Computed values

film of Mg2GeO4(111) (Fd-3m) on MgNb2O6(100) (Pbcn) by r²SCAN+rVV10 with HSE06 band edges -> valence offset (film less substrate) 1.12 eV, conduction offset (film less substrate) 1.19 eV
As(0001) (R-3m) contact on Cu2HgGeS4(110) (I-42m) by r²SCAN+rVV10 with HSE06 band edges (remark: this method failed a lab check: a barrier's change between two metals on one substrate) -> electron barrier 0.0676 eV, hole barrier 1.02 eV
AlInN2(110) (Pmc21) [wurtzite (10-10)]/MgF2(101) (P42/mnm) junction by r²SCAN+rVV10 -> work of separation 0.768 J/m², shortest distance across 1.83 Å, interface dipole -0.188 eV
film of RuSb2(101) (Pnnm) on Sc2O3(100) (Ia-3) by r²SCAN+rVV10 with HSE06 band edges -> valence offset (film less substrate) 3.07 eV, conduction offset (film less substrate) -2.10 eV
AgBr(110) (Fm-3m)/GaAs(110) (F-43m) junction, coincidence cell 2 by r²SCAN+rVV10 -> work of separation 0.975 J/m², shortest distance across 2.48 Å, interface dipole 0.388 eV
LaRh(010) (Cmcm)/Y2SiO5(10-1) (C2/c) junction by r²SCAN+rVV10 (remark: this method failed a lab check: work of separation) -> work of separation 1.18 J/m²
Fm-3m BaF2(110) on F-43m ZnTe(110) by r²SCAN+rVV10 with HSE06 band edges -> valence offset (film less substrate) -5.04 eV, conduction offset (film less substrate) 1.76 eV
ZrSi2 on a GaAs(100) substrate by r²SCAN with HSE06 band edges (remark: this method failed a lab check: a barrier's change between two contacts on one III–V crystal; this method failed a lab check: a barrier's change between two nitrides or other such compounds on Si or Ge) -> electron barrier 0.614 eV, hole barrier 0.612 eV